At the r²SCAN+rVV10 level, AgGaHfS4 (Imma, orthorhombic) shows a shear modulus μ of 27 GPa and a modulus of elasticity in tension of 74 GPa.
According to r²SCAN+rVV10, InGaHf2N2Cl2 (P-3, trigonal) has a shear modulus μ of 13 GPa and a modulus of elasticity in tension of 36 GPa.
According to r²SCAN, HfZrO4 (Cmmm, orthorhombic) has a shear modulus μ of 103 GPa and a modulus of elasticity in tension of 268 GPa.
At the r²SCAN+rVV10 level, TiNb2SbTe6 (Fmm2, orthorhombic) shows a shear modulus μ of 68 GPa and a modulus of elasticity in tension of 164 GPa.
According to r²SCAN, TiReGe (P-62m, hexagonal) has a shear modulus μ of 116 GPa and a modulus of elasticity in tension of 297 GPa.
At the r²SCAN+U level, β-MnO2 shows a shear modulus μ of 118 GPa and a modulus of elasticity in tension of 305 GPa.
At the r²SCAN level, YZr2Pt2AuSb4 (Cc) shows a shear modulus μ of 47 GPa and a modulus of elasticity in tension of 124 GPa.
According to r²SCAN+U, Cu2SO4 (Fddd, orthorhombic) has a shear modulus μ of 21 GPa and a modulus of elasticity in tension of 56 GPa.
According to r²SCAN+rVV10, Cd2SiTe2Se2 (C2, monoclinic) has a shear modulus μ of 17 GPa and a modulus of elasticity in tension of 44 GPa.
At the r²SCAN level, Tl2Zn3Te4 (P-3m1) shows a shear modulus μ of 15 GPa and a modulus of elasticity in tension of 39 GPa.
According to r²SCAN+rVV10, YBiSe2 (R-3m, rhombohedral) has a shear modulus μ of 15 GPa and a modulus of elasticity in tension of 41 GPa.
According to r²SCAN, Ta2AuC (P63/mmc) has a shear modulus μ of 90 GPa and a modulus of elasticity in tension of 240 GPa.